intermetallic CsScPt3 in No. 164, interstitial Pt (Pt_i)
functional: r2SCAN+rVV10
single-atom platinum binding energy in the host: 0.19 eV
relaxation volume Ω_rel of an interstitial platinum atom: -57.7 Å³
difference in total cell magnetic moment (with minus without one interstitial Pt atom): 0.00 μB